Calculated properties

When Na3GaF6 (P21/c) is calculated with DFT (r2SCAN), the field gradient Vzz (Ga) is 0.64 ×10²¹ V/m², the field gradient's asymmetry (Ga) is 0.98, the quadrupole coupling size (Ga) is 2.65 MHz and the highest NQR line (Ga) is 1.53 MHz. When Sc₄Ir₃Ag (P4/mmm, no. 123) is calculated with DFT (r2SCAN), the resistivity times mean free path along worst axis is 22.0 ×10⁻¹⁶ Ω m². We ran DFT (r2SCAN) on La₂MgGe₂ (P4/mbm, no. 127) and found that its mean Bader charge (La) is 1.30 e, its mean Bader charge (Mg) is 0.81 e and its mean Bader charge (Ge) is -1.71 e. We ran r2SCAN shifted to the HSE06 gap+SOC on SnI4 (P-43m) and found that its direct absorption at 589 nm is 3.4 per μm and its efficiency of an ideal solar cell 0.5 μm thick by direct absorption is 29.7 %. When Ga3Am(BO3)4 (C2) is calculated with DFT (r2SCAN), the site moments (Am) is 5.46 μB. We ran DFT (r2SCAN) on Sr2Pd4AuSn3 (P-4m2) and found that its reflectance (450 nm) is 46 %, its reflectance (550 nm) is 53 %, its reflectance (633 nm) is 65 % and its reflectance (650 nm) is 67 %. We ran DFT (r2SCAN) on Fe₃Ni (P4/mmm, no. 123) and found that its formation energy is -0.02 eV/atom. We ran DFT (r2SCAN) on silver(I) disulfate (Ag₂S₂O₇) (C2/m, no. 12) and found that its electron mass (along a) is 0.42 m_e, its electron mass (along b) is 0.50 m_e and its electron mass (normal to the ab plane) is 0.51 m_e.